| formula | symmetry | case | method | remark | vertical emission energy if radiative (electron capture at charge +2) [eV] | vertical photoionization energy (electron release from charge +1) [eV] |
|---|---|---|---|---|---|---|
| monoclinic HfO2 | P21/c, monoclinic | selenium-for-oxygen substitution, at the O site with 3 Hf neighbors (average distance 2.08 Å), spin moment 0 μB in the +2 charge state and 1 μB in the +1 charge state | DD-r2SCAN | it has rearranged away from the named sites; a lower electronic state was found; one charge is never the lowest (negative U); such values missed their lab check | 1.51 | 5.72 |